First-principles data

Cu₂Ge₃O₈ [C2/m], 300 K
functional: r2SCAN
lattice thermal conductivity within one 100 nm grain (a): 4.8 W/(m K)
lattice thermal conductivity within one 100 nm grain (b): 7.6 W/(m K)
lattice thermal conductivity within one 100 nm grain (c): 6.7 W/(m K)

ordered CrSe₀.₅S₁.₅ [P3m1], 300 K
functional: r2SCAN+rVV10
lattice thermal conductivity within one 100 nm grain (a): 27 W/(m K)
lattice thermal conductivity within one 100 nm grain (b): 27 W/(m K)
lattice thermal conductivity within one 100 nm grain (c): 0.48 W/(m K)

CrScZnS₄ [Imma], 600 K
functional: r2SCAN
lattice thermal conductivity within one 100 nm grain (a): 3.0 W/(m K)
lattice thermal conductivity within one 100 nm grain (b): 3.2 W/(m K)
lattice thermal conductivity within one 100 nm grain (c): 2.9 W/(m K)

AlInZnSe₄ [I4̄], 300 K
functional: r2SCAN+rVV10
lattice thermal conductivity within one 100 nm grain (a): 3.1 W/(m K)
lattice thermal conductivity within one 100 nm grain (b): 3.1 W/(m K)
lattice thermal conductivity within one 100 nm grain (c): 3.8 W/(m K)

Sn₂Zn₃O₇ [Cmc2₁], 600 K
functional: r2SCAN
lattice thermal conductivity within one 100 nm grain (a): 2.2 W/(m K)
lattice thermal conductivity within one 100 nm grain (b): 2.6 W/(m K)
lattice thermal conductivity within one 100 nm grain (c): 2.7 W/(m K)

Cu₂YKO₄ [P4/mmm], 600 K
functional: r2SCAN
lattice thermal conductivity within one 100 nm grain (a): 4.6 W/(m K)
lattice thermal conductivity within one 100 nm grain (b): 4.6 W/(m K)
lattice thermal conductivity within one 100 nm grain (c): 1.0 W/(m K)

chalcopyrite SnMgP₂, 300 K
functional: r2SCAN
lattice thermal conductivity within one 100 nm grain (a): 6.5 W/(m K)
lattice thermal conductivity within one 100 nm grain (b): 6.5 W/(m K)
lattice thermal conductivity within one 100 nm grain (c): 7.2 W/(m K)

V₃NbO₈ [Cm], 300 K
functional: r2SCAN+U
lattice thermal conductivity within one 100 nm grain (a): 3.6 W/(m K)
lattice thermal conductivity within one 100 nm grain (b): 6.0 W/(m K)
lattice thermal conductivity within one 100 nm grain (c): 3.4 W/(m K)